r²SCAN+rVV10 run on Y8Ge3PTe4 [R-3m] finished: compression modulus = 70 GPa
r²SCAN run on La3Sc2Ga3O12 (lanthanum scandium gallium garnet) [Ia-3d] finished: compression modulus = 152 GPa
r²SCAN run on Sr2Mg2In3 [Cmcm] finished: compression modulus = 36 GPa
r²SCAN run on Ca2RhF8 [C2/m] finished: compression modulus = 72 GPa
r²SCAN run on YTi4Rh5 [P4/mmm] finished: compression modulus = 173 GPa
r²SCAN+rVV10 run on C12H21NO [P2_1] finished: compression modulus = 12 GPa
r²SCAN+U run on W3O7F [Cmmm] finished: compression modulus = 265 GPa
r²SCAN+rVV10 run on C8H10Br2Cl4N6O2Pd [P-1] finished: compression modulus = 17 GPa
r²SCAN run on Hf3Co4Zn [R-3m] finished: compression modulus = 159 GPa
r²SCAN run on Ti4InAlC2 [P-6m2] finished: compression modulus = 143 GPa
r²SCAN run on Sr3IrN3 [P6_3/m] finished: compression modulus = 74 GPa
r²SCAN run on Pt2ZnAl [I4/mmm] finished: compression modulus = 205 GPa
r²SCAN+rVV10 run on Bi(TeO3)I [P2_1/c] finished: compression modulus = 29 GPa
r²SCAN run on Y2Si4CN6 [P2_1/c] finished: compression modulus = 180 GPa
r²SCAN run on Ti8MnGe2 [Immm] finished: compression modulus = 123 GPa
r²SCAN+rVV10 run on Ba2AlS4 [P-1] finished: compression modulus = 42 GPa